formula; symmetry; system; theory; result
monoclinic zirconium oxide; P21/c, no. 14; Nb_Zr–Ca_Zr complex, charge -1, atom: Nb with 7 O at 1.85 to 2.27 Å, part of the defect; r2SCAN; net Bader charge on Nb in the ground state 2.80 e
RhAl; Pm-3m; Nb migration by the vacancy mechanism, on Rh's site, paired with a vacancy of Rh; r2SCAN; "Bader charge on Nb at the saddle point -0.74 e; μ(Nb) at the transition state 0.79 Bohr magnetons; transition-state relaxation volume 9.6 Å^3; d_min(Nb-Al) at the TS 2.62 Å; d_min(Nb-Rh) at the TS 2.95 Å"
single Nb atom on free-standing monolayer 1H-MoSe2 with one Se of the top layer substituted by O; -; adsorption geometry, approach from the underside; r²SCAN+rVV10; "net Bader charge of Nb 0.95 e; μ_Nb (Hirshfeld) 2.76 Bohr magnetons; total spin moment of the cell 5 Bohr magnetons; minimum Nb–Se distance 2.49 Å; minimum Nb–Mo distance 3.06 Å"